formula, space group, system, method, remark, result, lab value
CHf₃O₈, #160, -, r²SCAN+D3(BJ)-ATM, doubtful: it includes the strain energy of another functional's geometry, formation energy -2.69 eV/atom, -
LiCl, #139, -, vdW-DF, -, calculated min. direct gap 5.811 eV, "LiCl (rock-salt, Fm-3m): band gap = 9.5 eV (approximate)"
CdHgZn2S4, Cm, -, AM05, -, cell volume per atom 22.5 A^3/atom, -
PdNiSi, #189, (11-20) plane strained biaxially by -1%, rVV10, -, calculated Eg 0.00 eV, -
Bi₃P, #8, -, DFT-PBE, -, formation energy 0.09 eV/atom, -
ordered ScGa₀.₅Al₀.₅O₃, #187, external pressure of 8 GPa, PET-OMAD-S (machine-learned potential), -, cell volume per atom 10.3 A^3/atom, -
Sr₂CdFeO₄, #139, (100) plane strained biaxially by -0.8%, DFT-PBEsol, -, cell volume per atom 13.9 A^3/atom, -
ordered Hg₀.₅Zn₀.₅S₀.₇₅Se₀.₂₅, #156, -, revPBE+D3(BJ), without LO-TO splitting, maximum zone-center phonon frequency (no LO-TO splitting) 334 cm^-1, -
Ba2HfPbO6, P4/mmm, -, r²SCAN+SOC, -, electron band mass 0.22 m₀, -
InGaNAs, #160, -, DFT-PBEsol, -, cell volume per atom 18.6 A^3/atom, -
Ge₂C, #164, -, DFT (r2SCAN), -, "near-Fermi-level density of states (DOS, window half-width ≈ 0.2 eV) 0.148 states/eV per atom", -
Ba3SrMo4O16, P1, +1.5% biaxial strain in the (010) plane, DFT (r2SCAN), -, E_strain 2.531 meV atom⁻¹; mean in-plane stress (negative in compression) 1.625 GPa, -
Sc5Al2N7, R-3m, -, DFT-PBE, doubtful: the gap is so narrow that the bands may be inverted, electron band mass 0.30 m₀, -
white tin (Sn), -, -, DFT (r2SCAN), -, "near-Fermi-level density of states (DOS, window half-width ≈ 0.2 eV) 0.447 states/eV per atom; mean Fermi velocity ⟨vF⟩ 13.27 10⁵ m/s", -
diamond cubic Si, #227, -, BLYP, -, G_VRH 59.78 GPa; Young's modulus E in the Hill approximation 140.2 GPa; elastic stiffness c44 71.09 GPa; polycrystalline transverse sound velocity 5.271 km s⁻¹; Debye temperature (elastic) 619.6 K, "shear modulus = 64.1 GPa, Young's modulus = 165 GPa (bulk), C44 = 79.6 GPa (single crystal, 298 K, adiabatic), transverse speed of sound = 5.344 km/s (cubic, 0 K), Debye temperature = 645 K (cubic, single crystal)"
Ga₃PAs₂, #156, -, GFN1-xTB (tight binding), -, cell volume per atom 23.5 A^3/atom, -
BaNi₅As₃, #63, -, DFT-PBE, -, formation energy -0.51 eV/atom, -
CuAl₂, #225, fixed PtAl₂ cell, DFT-PBEsol, without LO-TO splitting, maximum zone-center phonon frequency (no LO-TO splitting) 242 cm^-1, -
In2CuSn, C2/m, at 2 GPa, DFT-PBEsol, -, lattice parameter a 5.639 Å; b lattice parameter 3.296 Å; cell length c 9.436 Å; calculated density 8.100 g/cm^3; average distance from each atom to its closest neighbor 2.778 Å; shortest Cu nearest-neighbour distance 2.659 Å, -
TiSiC₂, #156, -, DFT-PBEsol, -, cell volume per atom 11.6 A^3/atom, -
ordered Sn₀.₅Si₀.₅O₂, #4, -, DFT (r2SCAN), -, cell volume per atom 17.8 A^3/atom, -
2H-GaAs, -, +1.5% [0001] uniaxial strain, bond-order (force field), -, E_strain 1.865 meV atom⁻¹; uniaxial stress σ (positive in tension) 1.765 GPa, -
GaAl₂B₃N₆, #8, -, DFT-PBEsol, -, electron band mass 0.60 m₀, -
ordered AlP₀.₅As₀.₂₅Sb₀.₂₅, #111, -, DFT-PBE, -, lowest zone-center optical phonon frequency (negative if imaginary) 87.23 cm^-1, -